Mn3MgY4O12 (P-1, triclinic) by r2SCAN+U -> elastic stiffness constant C45 -2.3 GPa, elastic stiffness constant C46 0.9 GPa, elastic stiffness constant C56 -0.4 GPa
Pd6RhMn (C2/m, monoclinic) by r2SCAN meta-GGA -> elastic stiffness constant C44 95.7 GPa, elastic stiffness constant C55 55.7 GPa, elastic stiffness constant C66 91.8 GPa, elastic stiffness constant C15 -23.6 GPa, elastic stiffness constant C25 -1.0 GPa, elastic stiffness constant C35 26.3 GPa
BiGaBa2As (P2_1/m, monoclinic) by r2SCAN+rVV10 -> elastic stiffness constant C46 -2.7 GPa
W2ZnCuO8 (P1, triclinic) by r2SCAN meta-GGA -> elastic stiffness constant C45 3.0 GPa, elastic stiffness constant C46 1.1 GPa, elastic stiffness constant C56 3.1 GPa
SnInFe2O6 (P1, triclinic) by r2SCAN+U -> elastic stiffness constant C11 299 GPa, elastic stiffness constant C12 163 GPa, elastic stiffness constant C13 130 GPa, elastic stiffness constant C22 294 GPa, elastic stiffness constant C23 123 GPa, elastic stiffness constant C33 245 GPa
V5GeSi2 (I4/mcm, tetragonal) by r2SCAN meta-GGA -> elastic stiffness constant C11 403 GPa, elastic stiffness constant C12 91.4 GPa, elastic stiffness constant C13 113 GPa, elastic stiffness constant C33 335 GPa, elastic stiffness constant C44 125 GPa, elastic stiffness constant C66 114 GPa
BaTi2F10 (C2/c) by r2SCAN meta-GGA -> elastic stiffness constant C46 -4.7 GPa
Ba7ZrB6O18 (R-3, rhombohedral) by r2SCAN meta-GGA -> elastic stiffness constant C15 1.5 GPa